DFT results

Calculations on the (010) surface of BaCa3Ge2 (Pmc21) (9.0 Å film) with PBEsol yield an electron affinity (EA) of 2.6 eV. Calculations on InGa$_2$As$_2$Sb (010) (Cm) (10.5 Å thick film) with HSE06 yield an electron affinity (EA) of 3.9 eV. Calculations on the (11-20) surface of MgZrO3 (R-3) (10.7 Å film) with PBEsol yield an electron affinity (EA) of 2.9 eV. With r2SCAN, we obtain for In$_4$GaAs$_5$ (11$\bar{2}$0) (R3m) (6.4 Å thick film) an electron affinity (EA) of 4.4 eV. Calculations on KNCO (11$\bar{2}$0) (R3m) (10.4 Å thick film) with HISS yield an electron affinity (EA) of 0.9 eV. Calculations on YScN$_2$ (110) (I4$_1$/amd) (9.9 Å thick film) with AM05 yield an electron affinity (EA) of 2.1 eV. With HSE06+D3(BJ), we obtain for a 2D slab of Pd$_2$GeO$_6$ (C2/m) (1L nanosheet) an electron affinity (EA) of 6.1 eV. Calculations on a 2D slab of ThNAt (P4/nmm) (1L nanosheet) with optB86b-vdW yield an electron affinity (EA) of 3.1 eV.